## Ta2CrFe3 (R-3m), neutral Ta antisite on the Cr site (TaCr), 24 atoms per supercell, pure elements as reference
PET-OMat-S (machine-learned potential) results
formation energy: 0.49 eV

## Pb4S3Se (Fmm2), neutral S-on-Se antisite, 32-atom cell, from the pure elements
PET-OMAD-S (machine-learned potential) results
formation energy: -0.10 eV

## ordered Ta0.5Nb0.5W2Mo (P-4m2), neutral B interstitial defect (B(i)), 32 atoms per supercell, pure elements as reference
GGA-PBEsol results
formation energy: 1.87 eV

## Ti7CN6 (C2/m), neutral Ti vacancy (site 3 of 4), 42-atom cell, from the pure elements
GGA-PBEsol results
formation energy: 3.61 eV

## stillwellite-type lead borophosphate, neutral O interstitial (O(i)), 24 atoms per supercell, pure elements as reference
MACE-MPA-0 (machine-learned potential) results
formation energy: 1.26 eV

## In4Ga2PAs5 (Pm), neutral In antisite on the Ga site (InGa) (site 1 of 2), 24 atoms per supercell, pure elements as reference
DFT-LDA results
remark: doubtful: it includes the strain energy of another functional's geometry
formation energy: 0.12 eV

## YCrPt6 (P4/mmm), neutral Y antisite on the Pt site (YPt) (next to 8 Pt and 4 Y), 32 atoms per supercell, pure elements as reference
r²SCAN results
formation energy: 0.39 eV

## In2Ga5PAs6 (R3m), neutral In monovacancy (VIn) (site 2 of 2), 42 atoms per supercell, pure elements as reference
SevenNet-0 (machine-learned potential) results
formation energy: 1.48 eV

## Pb8SSe7 (Pmmm), neutral S interstitial, 32-atom cell, from the pure elements
BLYP results
remark: doubtful: it includes the strain energy of another functional's geometry
formation energy: 2.20 eV

## ordered In0.875Al0.125 (Fm-3m), neutral Al monovacancy (VAl), 32-site supercell, μ_Al at the Al-rich limit
MACE-MPA-0 (machine-learned potential) results
formation energy: -0.18 eV

## ordered Ba0.75Ca0.25F2 (I4/mmm), neutral Ca antisite on the Ba site (CaBa) (site 2 of 2), 24 atoms per supercell, pure elements as reference
GAM results
formation energy: 0.40 eV

## Rh3Pt5 (C2), neutral Rh antisite on the Pt site (RhPt) (next to 4 Pt and 8 Rh), 32-site supercell, μ_Pt at the Pt-rich limit
GGA-PBEsol results
formation energy: 0.02 eV